RPBE gives Mo6 cluster on Ta(110) (adsorption only, no surface reaction) (remark: the same calculation in r2SCAN+rVV10 missed its lab check) an energy of the heaped or upright form less the flat-lying form of 1.50 eV.
GGA-PBEsol gives a 4-atom Mo cluster on bare GaN(10-10) (unreacted with the surface) (remark: the same calculation in r2SCAN+rVV10 missed its lab check; rests on an intact structure that is metastable against reacting with the surface) an energy of the heaped or upright form less the flat-lying form of 0.54 eV.
HSE06+D3(BJ)//r2SCAN+rVV10 gives Cu4 cluster adsorbed on Si(111) with 1 ML H (H to top Si atom ratio of 1:1) (adsorption only, no surface reaction) (remark: the same calculation in r2SCAN+rVV10 missed its lab check; rests on an intact structure that is metastable against reacting with the surface) an energy of the heaped or upright form less the flat-lying form of 0.24 eV.
RPBE gives a 4-atom Pt nanocluster on Ru(0001) with O occupying 25% of the hcp hollows in a (2×2) superstructure (adsorption only, no surface reaction) (remark: the same calculation in r2SCAN+rVV10 missed its lab check; a larger cell may hold a lower, longer shape; rests on an intact structure that is metastable against reacting with the surface) an energy of the heaped or upright form less the flat-lying form of 0.52 eV.
r2SCAN+rVV10 predicts that a 5-atom In cluster on W(110) (unreacted with the surface) (remark: this method missed its lab check) has an energy of the heaped or upright form less the flat-lying form of 0.96 eV.
rev-vdW-DF2 gives a 5-atom molybdenum nucleus on the clean α-Al2O3(0001) surface (adsorption only, no surface reaction) (remark: the same calculation in r2SCAN+rVV10 missed its lab check; the program warned about an electronic state; the flat form isn't level) an energy of the heaped or upright form less the flat-lying form of -0.43 eV.
r2SCAN+rVV10 predicts that Al_4 on the (101) face of α-cristobalite SiO2, single silanol number 4.9 OH/nm² (adsorption only, no surface reaction) (remark: this method missed its lab check; may include a change of the surface itself; rests on an intact structure that is metastable against reacting with the surface; the flat form isn't level) has an energy of the heaped or upright form less the flat-lying form of -0.09 eV.
rev-vdW-DF2 predicts that Ir_2 cluster on the clean MgO(100) surface (adsorption only, no surface reaction) (remark: the same calculation in r2SCAN+rVV10 missed its lab check) has an energy of the heaped or upright form less the flat-lying form of -0.14 eV.
RPBE predicts that a 6-atom Fe cluster on bare TiN(100) (unreacted with the surface) (remark: the same calculation in r2SCAN+rVV10 missed its lab check) has an energy of the heaped or upright form less the flat-lying form of -0.75 eV.
r2SCAN+rVV10 gives Pt_2 cluster supported on a WSe2 monolayer (adsorption only, no surface reaction) (remark: this method missed its lab check; the flat form isn't level) an energy of the heaped or upright form less the flat-lying form of 0.17 eV.
GGA-PBEsol gives Co_2 cluster on the clean RuO2(110) surface (adsorption only, no surface reaction) (remark: the same calculation in r2SCAN+rVV10 missed its lab check; rests on an intact structure that is metastable against reacting with the surface; the slab's magnetism may be an artefact) an energy of the heaped or upright form less the flat-lying form of 1.90 eV.
HSE06+D3(BJ)//r2SCAN+rVV10 predicts that a cluster of 4 iridium atoms on an octahedrally coordinated (1T) PtSe2 monolayer (adsorption only, no surface reaction) (remark: the same calculation in r2SCAN+rVV10 missed its lab check; a much lower form may have been missed; rests on an intact structure that is metastable against reacting with the surface; the program warned about an electronic state) has an energy of the heaped or upright form less the flat-lying form of -0.86 eV.
GGA-PBEsol predicts that a supported Re_6 cluster on a graphene sheet (adsorption only, no surface reaction) (remark: the same calculation in r2SCAN+rVV10 missed its lab check) has an energy of the heaped or upright form less the flat-lying form of -3.92 eV.
HSE06+D3(BJ)//r2SCAN+rVV10 gives a 6-atom Rh cluster on bare wurtzite ZnO(10-10) (unreacted with the surface) (remark: the same calculation in r2SCAN+rVV10 missed its lab check; rests on an intact structure that is metastable against reacting with the surface; the program warned about an electronic state; the flat form isn't level) an energy of the heaped or upright form less the flat-lying form of -0.45 eV.
GGA-PBEsol predicts that a 4-atom Mo cluster on single-layer hexagonal BN (adsorption only, no surface reaction) (remark: the same calculation in r2SCAN+rVV10 missed its lab check; the flat form isn't level) has an energy of the heaped or upright form less the flat-lying form of -0.54 eV.
r2SCAN+rVV10 predicts that Ru_5 cluster on the clean IrO2(110) surface (adsorption only, no surface reaction) (remark: this method missed its lab check; may include a change of the surface itself; the thin slab distorts) has an energy of the heaped or upright form less the flat-lying form of -0.38 eV.
rev-vdW-DF2 gives Bi_4 cluster supported on a MoS2 monolayer (adsorption only, no surface reaction) (remark: the same calculation in r2SCAN+rVV10 missed its lab check; the flat form isn't level) an energy of the heaped or upright form less the flat-lying form of -1.58 eV.
HSE06+D3(BJ)//r2SCAN+rVV10 predicts that Rh_4 cluster on β-Si3N4(10-10) with 4.5 NH2 and 4.5 NH groups per nm² (adsorption only, no surface reaction) (remark: the same calculation in r2SCAN+rVV10 missed its lab check; may include a change of the surface itself; an atom lies within the surface; a lower flat form between the capping groups may have been missed; the flat form isn't level) has an energy of the heaped or upright form less the flat-lying form of -0.73 eV.
r2SCAN+rVV10 predicts that Ru_3 cluster on the clean AlN(10-10) surface (adsorption only, no surface reaction) (remark: this method missed its lab check; the flat form isn't level) has an energy of the heaped or upright form less the flat-lying form of 0.62 eV.
r2SCAN+rVV10 predicts that Au_4 cluster on the clean TaC(100) surface (adsorption only, no surface reaction) (remark: this method missed its lab check; a larger cell may hold a lower, longer shape) has an energy of the heaped or upright form less the flat-lying form of 0.55 eV.
rev-vdW-DF2 predicts that an adsorbed Ir 5-mer on clean rutile-type TiO2(110) (adsorption only, no surface reaction) (remark: the same calculation in r2SCAN+rVV10 missed its lab check; depends on the slab's thickness) has an energy of the heaped or upright form less the flat-lying form of -1.17 eV.
RPBE gives Rh5 cluster on Cu(111) (adsorption only, no surface reaction) (remark: the same calculation in r2SCAN+rVV10 missed its lab check; the program warned about an electronic state) an energy of the heaped or upright form less the flat-lying form of 0.37 eV.
RPBE predicts that a 4-atom W cluster on bare cubic TaN(100), distorted (unreacted with the surface) (remark: the same calculation in r2SCAN+rVV10 missed its lab check; rests on an intact structure that is metastable against reacting with the surface; a soft, vacancy-free slab, unlike the real crystal) has an energy of the heaped or upright form less the flat-lying form of 1.29 eV.
HSE06+D3(BJ)//r2SCAN+rVV10 predicts that Mo_2 cluster supported on a MoSe2 monolayer (adsorption only, no surface reaction) (remark: the same calculation in r2SCAN+rVV10 missed its lab check; rests on an intact structure that is metastable against reacting with the surface) has an energy of the heaped or upright form less the flat-lying form of 0.20 eV.